Computed values

r²SCAN predicts that tetragonal AuCu2GaS4 (I-42m, No. 121) has a density of electronic states g(E) within roughly 0.2 eV on either side of the Fermi level of 0.644 states/eV per atom.

PET-OMat-S (machine-learned potential) predicts that hexagonal Ta2GaGe (P63/mmc, No. 194) has an enthalpy of formation of 0.10 eV atom⁻¹.